- (101) surface of α-cristobalite SiO<sub>2</sub> with 4.9 Q³ silanols/nm², band of the bend of CH bonded to two C and Ru (mixed with the C-C stretch of CH bonded to two C and Ru; the highest in wavenumber of 6 such; 2 modes per cell) at the reacting site after the step O-H* + RuCpEt(CO)2 → O-Ru(C5H5)(CO)2* + C2H6, computational cell 1.6 nm² in area: rev-vdW-DF2 (remark: such values missed their lab check in r2SCAN+rVV10; the product may have lower forms) harmonic wavenumber (intensity-weighted mean) 1411 cm-1
- 4H-SiC (space group P63mc), O on C's site next to Ti on Si's site, 4H polytype, charge -1, spin 1/2, on the hexagonal site of C and the quasi-cubic site of Si, about Cs symmetry, nucleus: Si with 4 C at 1.84 to 1.89 Å, 3.32 Å from the atom with the most spin, mean of 2 alike: DD-PBE0 on HSE06 geometries net spin on the atom (in its Voronoi cell) 0.008 electrons